Computed values

When Zr₈C₃N₄ [C2/m, #12] is calculated with PBEsol, the G-modulus is 159 GPa and the Young's modulus of elasticity is 387 GPa. We ran r²SCAN+rVV10 on Lu [P6₃/mmc, #194] and found that its net magnetic moment μ is 0.57 μB/atom. When ZnTi₂Si₄ [Cmcm, #63] is calculated with r2SCAN, the average energy of a set of vacancies is 0.32 eV. We ran an independent-particle absorption spectrum (r²SCAN, shifted to HSE06's gap) on LuRbO₂ [R3̄m, #166] (gap: HSE06, wavelength: 589, thickness: 500) and found that its theoretical energy of the absorption threshold above the fundamental gap is 0.13 eV, its index of refraction n for 589 nm light is 1.89 and its birefringence Δn at 589 nm is 0.061.